Calculated properties

Si(100)-(2×1), with one Br on each dimer atom, one impact of a neutral 5 eV H atom, incident along the normal, aimed at a point 0.1 Å from the highest Si atom, on a line that passes 0.77 Å from Br 2.1 Å above the top and 0.10 Å from Si at the top, slab at 0 K, at the moment of the greatest force on the projectile / PBEsol on r²SCAN geometries (remark: not checked against measurements; one trajectory, not a mean) / potential energy (relative to the slab at rest and the projectile far away): 3.69 eV
(0001) graphite surface, one impact of a neutral 5 eV Ar atom, incident at 60° from the normal, on a line that passes 1.80 Å from C at the top and 0.95 Å from C at the top, slab at 0 K, at the moment of the greatest force on the projectile / r²SCAN (remark: not checked against measurements; one trajectory, not a mean) / potential energy (relative to the slab at rest and the projectile far away): 0.85 eV
clean W(100), one impact of a neutral 25 eV He atom, incident along the normal, on a line that passes 1.36 Å from W at the top and 1.23 Å from W 1.5 Å below the top, slab at 0 K, at the moment of the greatest force on the projectile / r²SCAN (remark: not checked against measurements; one trajectory, not a mean) / potential energy (relative to the slab at rest and the projectile far away): 16.02 eV
monoclinic-phase HfO2(-111) without adsorbates, one impact of a neutral 25 eV Ar atom, incident along the normal, aimed at a point 0.1 Å from the highest atom, which is O, on a line that passes 0.10 Å from O at the top and 1.82 Å from Hf 0.9 Å below the top, slab at 0 K, at the moment of the greatest force on the projectile / r²SCAN+rVV10 on r²SCAN geometries (remark: not checked against measurements; one trajectory, not a mean) / potential energy (relative to the slab at rest and the projectile far away): 9.88 eV